CdMnPa2O8 (#5) by DFT-r2SCAN => occupation n_5f per Pa atom 1.4, Pa 5f-band center vs. VBM (occupied states) -2.14 eV, occupation n_2p per O atom 4.7, O 2p-band center vs. VBM (occupied states) -2.46 eV